First-principles data

| formula | space group | system | theory | remark | result |
|---|---|---|---|---|---|
| HfZrO4 | Pc | vacancy of O next to a vacancy of O, polar orthorhombic phase, Hf and Zr in alternate (001) planes, charge +1, spin 1/2, on the O site with 1 Hf and 2 Zr at a mean 2.11 Å and the O site with 2 Hf and 2 Zr at a mean 2.19 Å, about C1 symmetry, nucleus: Hf with 6 O at 2.03 to 2.24 Å, 3.91 Å from the atom with the most spin | DFT-HSE06 | the isotropic part lacks core polarization | principal component of A(¹⁷⁷Hf) with the smallest absolute value 78.6 MHz; ¹⁷⁷Hf principal hyperfine coupling constant (middle by magnitude) 80.2 MHz; hafnium-177 hyperfine interaction tensor eigenvalue farthest from zero 102 MHz |
| Ti-doped tetragonal Hf0.5Zr0.5O2 (P42/nmc) with 18.8% of the cation sites substituted | - | cell and ions relaxed to zero stress, single Hf13Zr13Ti6O64 SQS cell | r²SCAN+rVV10 | the tetragonal cell is distorted, and is tetragonal only on average | cell volume normalised by the number of cation sites 33.14 Å³ |
| amorphous Ga-Zn oxide (Ga:Zn = 1:1) | - | O atom (bonded to 1 Ga and 2 Zn at 1.80 to 1.93 Å), defect-free, quenched sample 2 | HSE06 on r²SCAN geometries | such values missed their lab check; a learned potential made the glass | ¹⁷O QCC (C_Q) 5.52 MHz |
| gas-phase dissociation InMe(Me-amd)⁺ → In(Me-amd)⁺ + CH3 | - | Me-amd: N,N'-dimethylacetamidinato | ωB97M-V//ωB97X-D3(BJ) | not checked against measurements | dissociation energy D_0 2.57 eV |
| O-vacancy defect with NH added, near the a-Al2O3/a-InGaZnO4 heterointerface | - | depth in a-InGaZnO4 = 0.2 Å, relative to interface 1 | HISS | one site in one model; the passivant doesn't stay bonded at the defect; includes a wider rearrangement of the stack; an unsure charge correction; the same calculation in HSE06 missed its lab check | ε(+4/+3) − E_VBM, a-InGaZnO4 1.81 eV; ε(+3/0) − E_VBM, a-InGaZnO4 2.38 eV |
| dysprosium oxide | No. 206 | Ta_{Dy} center, Wyckoff 24d, CN = 6 (O), d_avg = 2.28 Å | DFT-HSE06 | a charge may not be stable | luminescence band width at 300 K for capture of a hole by the defect with charge +1 0.69 eV |
| isolated K⁰–K⁰ atom pair | - | most stable electronic state found within the spin-unrestricted approach | scalar-relativistic r²SCAN | - | expectation value of the S² operator with the atoms 1.1 Å apart 2.03; expectation value of the S² operator with the atoms 1.2 Å apart 0.00; expectation value of the S² operator with the atoms 1.3 Å apart 0.00; expectation value of the S² operator with the atoms 1.4 Å apart 0.00; expectation value of the S² operator with the atoms 1.5 Å apart 0.00; expectation value of the S² operator with the atoms 1.6 Å apart 0.00 |
| Cu2O(100) with a bridging OH density of 5.6 nm⁻², as a model of the native oxide on Cu | - | MoO2Br2 adsorbed, 1.43 nm² of surface per supercell | transition-state theory on rev-vdW-DF2//r²SCAN+rVV10 | not checked against measurements; an electron probably moves on adsorption; its electronic state is in doubt | Ea(molecular desorption, 250 °C) in the Arrhenius rate law 0.80 eV; log10(k_des/s⁻¹) for molecular desorption at 150 °C 8.1; log10(k_des/s⁻¹) for molecular desorption at 250 °C 10.0; log10(k_des/s⁻¹) for molecular desorption at 350 °C 11.2; log10(k_des/s⁻¹) for molecular desorption at 450 °C 12.1 |
| titanium aluminide | No. 123 | C at a vacancy trap on the Al sublattice | RPBE on rescaled r²SCAN geometries | not checked against measurements; run without spin, though r2SCAN would give the crystal moments | log10 of the vacancy-to-host-atom ratio at which half of the carbon is trapped at 100 °C -3.4; log10 of the vacancy-to-host-atom ratio at which half of the carbon is trapped at 400 °C -2.2; log10 of the vacancy-to-host-atom ratio at which half of the carbon is trapped at 800 °C -1.6 |
| MoF2* → MoF* + F* on Mo(321) | - | - | RPBE//rev-vdW-DF2 | this method puts whole depositions too far uphill | reaction energy relative to isolated adsorbed species, without coadsorbate interactions -0.87 eV |
| gas-phase reaction Al(CH3)2Cl → Al(CH3)2 + Cl | - | - | rev-vdW-DF2//PBE0-D3(BJ) | not checked against measurements | heat of reaction, ΔH, at 298 K 495.2 kJ mol⁻¹ |
| amorphous HfO2 with 6.7 OH per 100 Å² of surface | - | HfI4 adsorbed, 1.19 nm² of surface per supercell | transition-state theory on ωB97M-V//r²SCAN+rVV10 | not checked against measurements; one patch of a glass that a learned potential made | Ea(molecular desorption, 250 °C) in the Arrhenius rate law 3.13 eV; log10(k_des/s⁻¹) for molecular desorption at 150 °C -19.0; log10(k_des/s⁻¹) for molecular desorption at 250 °C -11.9; log10(k_des/s⁻¹) for molecular desorption at 350 °C -7.1; log10(k_des/s⁻¹) for molecular desorption at 450 °C -3.6 |
| gas-phase bond fission of SbOBr yielding SbO + Br | - | - | ωB97M-V//ωB97X-D3(BJ) | not checked against measurements | BDE(0 K) 2.76 eV |
| YCoGe2 | No. 63 | DFT-r2SCAN optimised structure, c0 < a0 < b0 | r²SCAN + SOC + Boltzmann transport with a constant mean free path | the same calculation in r2SCAN missed its lab check; so anisotropic that a polycrystal's value can lie far from the mean | apparent carrier density 1/(e·abs(⟨RH⟩)) at 295 K 3.81 ×10²² cm⁻³; μH/λ at 295 K (mean free path λ in nm) 1.20 cm²/(V s) |
| HfCp2Me2 adsorbed on TiN(111), with a full layer of O in the places of the next N, and H on one O in three | - | coverage 1.08 per nm², intact | r²SCAN+rVV10 | an idealized termination | E_def,surf 0.03 eV; distortion energy of the adsorbate, E_dist,ads 0.07 eV; interaction energy of the strained adsorbate and surface in the distortion/interaction analysis -1.10 eV; dispersion component of the adsorption energy from the nonlocal correlation functional -0.62 eV |
| interstitial H near the interface of monoclinic HfO2(001) on amorphous SiO2 | - | 5.6 Å into the monoclinic HfO2 from interface 2, bonded to 1 O at charge +1, bonded to 3 Hf at charge -1, Fermi level at the VBM of monoclinic HfO2, against H2 molecules | HISS | one site in one model; not checked against measurements | formation energy (q = +1) -3.28 eV |